{"compound": "TiSi3O8", "space_group": "C2/m", "system": "on the lattice of GeSi3O8", "method": "r²SCAN", "static permittivity": 20.1}
{"compound": "fluorite CdF₂", "space_group": "Fm3̄m, no. 225", "system": "biaxial ε_∥ = -3.6%, (001) plane", "method": "PBEsol+D3(BJ)", "static permittivity": 7.1, "experimental value": "unstrained CdF2 (Fm-3m): static permittivity = 8.33 (300 K, at 0.1-10 MHz)"}